Calculated properties

At the Stillinger-Weber (force field) level, ordered Cd0.5Hg0.5Se0.5Te0.5 (space group R3m) ((0001) in-plane biaxial strain of +3%, no out-of-plane cell relaxation) shows a lowest optical phonon at the zone centre (negative if imaginary) of 51.56 cm⁻¹.

At the AM05 level, Cu3SbS4 (space group I-43m) shows a lowest optical phonon at the zone centre (negative if imaginary) of -117.6 cm⁻¹.

At the SCC-DFTB (tight binding) level, R8 Si (space group R-3) shows a lowest optical phonon at the zone centre (negative if imaginary) of 133.4 cm⁻¹.

At the PET-OMat-S+D3(BJ) (machine-learned potential) level, GaAlAsSb (space group R3m) (+2.25% shear strain between [0001] and [1-100]) shows a lowest optical phonon at the zone centre (negative if imaginary) of 46.40 cm⁻¹.

According to PET-OMat-S (machine-learned potential), InN ([1-100] axis strained uniaxially by +0.75%) has a lowest optical phonon at the zone centre (negative if imaginary) of 87.47 cm⁻¹.

According to PET-OMat-S (machine-learned potential), Ba2TiMnO6 (space group P4/mmm) (remark: not the ground state) has a lowest optical phonon at the zone centre (negative if imaginary) of -237.3 cm⁻¹.

At the SevenNet-0 (machine-learned potential) level, rutile MgF2 (space group P42/mnm) (-4.5% uniaxial strain along [100], other dimensions held) shows a lowest optical phonon at the zone centre (negative if imaginary) of 79.71 cm⁻¹.

According to GGA-PBEsol, WC-type MoN (space group P-6m2) ((10-10) plane strained biaxially by -2%) has a lowest optical phonon at the zone centre (negative if imaginary) of 527.1 cm⁻¹.

At the MACE-MPA-0 (machine-learned potential) level, ordered In0.5Ga2.5AsN4 (space group P-42m) shows a lowest optical phonon at the zone centre (negative if imaginary) of -144.8 cm⁻¹.

According to GGA-PBEsol, rock-salt ScN (space group Fm-3m) (+0.8% biaxial strain in the (001) plane) has a lowest optical phonon at the zone centre (negative if imaginary) of 277.1 cm⁻¹.

At the GFN1-xTB (tight binding) level, PtS2 (space group P-3m1) ([1-100] axis strained uniaxially by +2%) shows a lowest optical phonon at the zone centre (negative if imaginary) of 188.2 cm⁻¹.

At the GGA-PBE level, vacancy-ordered double perovskite Cs2SnCl6 (space group Fm-3m) shows a lowest optical phonon at the zone centre (negative if imaginary) of 40.35 cm⁻¹.